DFT results

interstitial oxygen near the interface between amorphous SiO2 and amorphous InGaZnO4 in model 2, 5.1 Å into the amorphous SiO2 from interface 1, bonded to 2 Si at charge 0
functional: HSE06
remark: one site in one model; shallow levels aren't counted; the defect moves or rebonds away from this site
most stable charge state over the full EF range of the a-InGaZnO4 bandgap: 0.00 e